Within r2SCAN+D3(BJ)-ATM, tetragonal Sr2ZnO2ClBr (I4mm) (remark: without LO-TO splitting) is found to have a highest Γ-point phonon frequency of 500 cm-1.
cubic Be2Zn (Fd-3m) was studied in HISS+SOC, where its frequency of the lowest Γ-point optical mode (negative values denote imaginary frequencies) equals 171.3 cm-1.
Within PBEsol, AgInCl4 (I-4) is found to have a frequency of the lowest Γ-point optical mode (negative values denote imaginary frequencies) of 29.33 cm-1, an ε_∞ (isotropic average) of 3.092, a polarization-averaged long-wavelength refractive index of 1.758 and a linear birefringence (e-ray index minus o-ray index) of 0.064.
orthorhombic Ag2POF5 (Imm2) (at the lattice parameters of Ag2AsOF5) was studied in HSE06, where its computed minimum direct energy gap equals 3.720 eV.